Simulation summary

When an isolated neutral Sc–I atom pair (lowest-lying state found, measured from the free-atom dissociation limit) is calculated with scalar-relativistic r2SCAN (remark: not checked against measurements), the two-body interaction energy at 1.2 Å separation is 84.31 eV, the two-body interaction energy at 1.3 Å separation is 57.91 eV, the two-body interaction energy at 1.4 Å separation is 39.92 eV, the two-body interaction energy at 1.5 Å separation is 27.14 eV, the two-body interaction energy at 1.6 Å separation is 18.00 eV and the two-body interaction energy at 1.8 Å separation is 6.463 eV. We ran LAK on r2SCAN geometries on an O atom (bonded to 4 In; 3.51 Å from the defect) at interstitial H (charge -1; as H on metal; nearest metals In at 1.9 Å, In at 2.2 Å, In at 2.5 Å, In at 3.4 Å and In at 3.6 Å) in amorphous phase of In-Ga-Zn-O with 10:1:1 cation stoichiometry (remark: such values missed their lab check; a learned potential made the glass; usually not the lowest form at this charge; includes a lasting rearrangement of the glass) and found that its nuclear quadrupole coupling constant C_Q of ¹⁷O is 2.94 MHz. When an isolated pair of neutral V and Kr atoms (lowest electronic state found, relative to the separate atoms) is calculated with scalar-relativistic r2SCAN (remark: not checked against measurements), the two-body interaction energy at 0.25 Å separation is 8776.4 eV, the two-body interaction energy at 0.3 Å separation is 5755.8 eV, the two-body interaction energy at 0.35 Å separation is 3992.9 eV, the two-body interaction energy at 0.4 Å separation is 2726.3 eV, the two-body interaction energy at 0.45 Å separation is 1917.0 eV and the two-body interaction energy at 0.5 Å separation is 1394.3 eV. When gaseous BH2Br (name: bromoborane) is calculated with binary-encounter-Bethe (BEB) theory on Hartree-Fock orbitals with an ωB97M-V threshold (remark: not checked against measurements), the maximum of the total ionization cross section σ_ion(E) for electron collisions is 6.57 Å² and the electron kinetic energy at the ionisation cross-section peak (E_peak) is 64 eV. We ran DFT (PBEsol) on Y/Sb co-substituted rutile TiO₂ (1 Y and 1 Sb per 8 f.u., each replacing one Ti) (zero-stress geometry in C2/m, lowest-energy atomic arrangement found, directions of the perfect rutile cell, taking a ≤ b) (remark: not checked against measurements) and found that its lattice constant a is 4.691 Å, its lattice constant b is 4.691 Å, its lattice parameter c is 3.056 Å, its cell volume per formula unit is 33.60 Å3 and its max. cell-angle deviation from 90° is 1.9 °. When Zn at the (11-22)[1-100] symmetric tilt grain boundary in hcp Ru (substituting for Ru, 1.06 solute atoms per nm²) is calculated with LAK + Landauer transport (remark: the same calculation in r2SCAN missed its lab check on pure metals' clean boundaries; may not be converged), the added area-specific resistance vs. the undoped boundary is 0.084 fΩ m², the area-specific resistance is 0.478 fΩ m², the mean electron reflection probability is 44.6 % and the G/A (Landauer) is 0.9338 ×10¹⁵ S/m². When a C atom (bonded to H and 2 C; one of 2 alike) of intact adsorbed CoCp(CO)2 on pristine TiN (100) facet (0.86 nm⁻² coverage) is calculated with r2SCAN on r2SCAN+rVV10 geometries (remark: partly dissociated, with a bond stretched by over 18%), the Bader atomic charge q(C) in the electronic ground state is 0.01 e, the Bader charge of C with the core hole (hole charge included) is -1.25 e, the Bader electrons gained by the adsorbate upon core-hole creation (overestimates the charge transfer) is 0.66 and the max–min spread in initial-state C 1s chemical shifts among like atoms is 0.32 eV. We ran optB88-vdW//r2SCAN+rVV10 on the reaction iPrOH → OiPr* + H* (by O-H scission, opening one of the surface's Si-O bonds; iPrOH = isopropanol) on amorphous SiO2 with 4.1 OH per nm² (1.45 nm² cell) (remark: not checked against measurements; one patch of a glass that a learned potential made; the slab has a lower form) and found that its reaction energy to the adsorbed products, relative to the separated reactants is -0.91 eV.